Simulation summary

| Crystal | System | Theory | Remark | Result |
|---|---|---|---|---|
| amorphous Al2O3 film surface with an areal OH density of 7.2/nm² | reaction [C4H9O3P]H* + MoF6 → [C4H9O3P]MoF5* + HF at a full inhibitor layer of butylphosphonic acid (bound by BuPO3H2 + OH* → PC4H10O3* + H2O; 5.4 per nm²), less one molecule per cell,, 1.11 nm² cell, gas at 10 Pa | transition-state theory on HSE06-D3(BJ)//r2SCAN+rVV10 | not checked against measurements; from a constrained structure, not a true saddle; one patch of a glass that a learned potential made; the reference layer relaxed to a lower form; the slab has a lower form; with estimated vibrations | log10 of the net rate per site in s⁻¹, ignoring competing reactions (250 °C) -1.9; log10 of the net rate per site in s⁻¹, ignoring competing reactions (400 °C) -1.8; log10 of the net rate per site in s⁻¹, ignoring competing reactions (550 °C) -1.8 |
| methylated a-SiO2 representing SiOCH, with surface densities of 2.8 nm⁻² for Si-CH3 and 1.4 nm⁻² for OH | reaction OH* + BuCCH → C6H9* + H2O (BuCCH = 1-hexyne), 1.45 nm² cell, gas at 10 Pa | transition-state theory on r2SCAN+rVV10 | this method missed its lab check on sticking probabilities; one patch of a glass that a learned potential made; the slab may have a lower form; with estimated vibrations | log10 of the net rate per site in s⁻¹, ignoring competing reactions (150 °C) -19.4; log10 of the net rate per site in s⁻¹, ignoring competing reactions (250 °C) -15.9; log10 of the net rate per site in s⁻¹, ignoring competing reactions (350 °C) -13.5; log10 of the net rate per site in s⁻¹, ignoring competing reactions (450 °C) -11.7 |
| clean (111) surface of copper | reaction RuO4 → RuO3* + O* at a full inhibitor layer of iodoethane (bound by EtI → C2H5* + I*; 2.7 per nm²), less one molecule per cell,, 1.48 nm² cell, gas at 10 Pa | transition-state theory on optB88-vdW//r2SCAN+rVV10 | not checked against measurements; the product can fall back, so it assumes a further step that takes 1 s; with estimated vibrations | log10 of the net rate per site in s⁻¹, ignoring competing reactions (150 °C) -5.8; log10 of the net rate per site in s⁻¹, ignoring competing reactions (250 °C) -4.6; log10 of the net rate per site in s⁻¹, ignoring competing reactions (350 °C) -3.7 |
| bare TiN(100) | reaction Mo(PhEt)2 → C16H19Mo* + H* (by C-H scission, on the surface's metal atoms; Mo(PhEt)2 = bis(ethylbenzene)molybdenum) at a full inhibitor layer of butylphosphonic acid (bound by BuPO3H2 → PC4H10O3* + ½ H2; 5.6 per nm²), less one molecule per cell,, 1.78 nm² cell, gas at 10 Pa | transition-state theory on rev-vdW-DF2//r2SCAN+rVV10 | not checked against measurements; from a constrained structure, not a true saddle; its electronic state is in doubt; the final products' energy is unknown; with estimated vibrations | log10 of the net rate per site in s⁻¹, ignoring competing reactions (150 °C) -38.6; log10 of the net rate per site in s⁻¹, ignoring competing reactions (250 °C) -31.6; log10 of the net rate per site in s⁻¹, ignoring competing reactions (350 °C) -26.8 |
| amorphous Si3N4 with 4.3 NH2 and 4.3 NH per nm² | reaction N-H* + AlH3(NMe3) → N-AlH2(NMe3)* + H2 (AlH3(NMe3) = trihydrido(trimethylamine)aluminium), 1.16 nm² cell, gas at 10 Pa | transition-state theory on ωB97M-V//r2SCAN+rVV10 | r2SCAN+rVV10 missed its lab check on sticking probabilities; its edge-sharing tetrahedra may be unusually reactive; one patch of a glass that a learned potential made; the slab has a lower form; with estimated vibrations | log10 of the net rate per site in s⁻¹, ignoring competing reactions (150 °C) -3.5; log10 of the net rate per site in s⁻¹, ignoring competing reactions (250 °C) -2.7; log10 of the net rate per site in s⁻¹, ignoring competing reactions (350 °C) -2.2; log10 of the net rate per site in s⁻¹, ignoring competing reactions (450 °C) -1.8 |
| clean (110) surface of tungsten | reaction [C7H7N]H* + HfCl4 → [C7H7N]HfCl3* + HCl at a full inhibitor layer of p-toluidine (bound by toluidine → C7H8N* + ½ H2; 2.0 per nm²), 1.48 nm² cell, gas at 10 Pa | transition-state theory on rev-vdW-DF2//r2SCAN+rVV10 | not checked against measurements; with estimated vibrations | log10 of the net rate per site in s⁻¹, ignoring competing reactions (150 °C) -8.3; log10 of the net rate per site in s⁻¹, ignoring competing reactions (250 °C) -6.9; log10 of the net rate per site in s⁻¹, ignoring competing reactions (350 °C) -6.0 |
| amorphous HfO2 film surface with an areal OH density of 6.7/nm² | reaction O-H* + HfCp(NMe2)3 → O-Hf(C5H5)(NMe2)2* + HNMe2 (HfCp(NMe2)3 = (cyclopentadienyl)tris(dimethylamido)hafnium) at a full inhibitor layer of 1,3-dimethylimidazol-2-ylidene (bound by IMe + H* → C5H9N2*; 0.8 per nm²), 1.19 nm² cell, gas at 10 Pa | transition-state theory on rev-vdW-DF2//r2SCAN+rVV10 | not checked against measurements; from a constrained structure, not a true saddle; one patch of a glass that a learned potential made; the rate leaves out the wait in a deeper state, so may be far too fast; the top may be a constrained point on the way into the layer; with estimated vibrations | log10 of the net rate per site in s⁻¹, ignoring competing reactions (150 °C) 0.3; log10 of the net rate per site in s⁻¹, ignoring competing reactions (250 °C) -1.1; log10 of the net rate per site in s⁻¹, ignoring competing reactions (350 °C) -2.1 |
| bare Ru(0001) | reaction Hf(NEtMe)4 → C12H31HfN4* + H* (by C-H scission; Hf(NEtMe)4 = tetrakis(ethylmethylamido)hafnium), 1.01 nm² cell, gas at 10 Pa | transition-state theory on rev-vdW-DF2//r2SCAN+rVV10 | this method missed its lab check on sticking probabilities; crowded by its periodic images | log10 of the net rate per site in s⁻¹, ignoring competing reactions (150 °C) 4.1; log10 of the net rate per site in s⁻¹, ignoring competing reactions (250 °C) 4.1; log10 of the net rate per site in s⁻¹, ignoring competing reactions (350 °C) 4.0; log10 of the net rate per site in s⁻¹, ignoring competing reactions (450 °C) 4.0 |